DFT results

Compound; Space group; Case; Method; Work of adhesion to Ag(001) by a learned potential, on a structure that it relaxed and DFT didn't [J/m²]
KInO2; R-3m; partner: Ag(001); a learned potential, on a structure that it relaxed and DFT didn't; 0.53